Simulation summary

- RuInBiO$_{6}$ [P-31c, no. 163], ruthenium-99 Mössbauer spectra: r2SCAN meta-GGA Ru IS vs. Ru metal 0.12 mm/s, e²qQ for Ru 0.02 mm/s, EFG tensor eigenvalue V$_{zz}$ for Ru 0.28 ×10²¹ V/m², EFG asymmetry (Ru) 0.00
- Zn$_{5}$Ag$_{2}$Ru [I4/mmm, no. 139], ruthenium-99 Mössbauer spectra: r2SCAN meta-GGA Ru IS vs. Ru metal -0.66 mm/s, e²qQ for Ru -0.04 mm/s, EFG tensor eigenvalue V$_{zz}$ for Ru -0.52 ×10²¹ V/m², EFG asymmetry (Ru) 0.00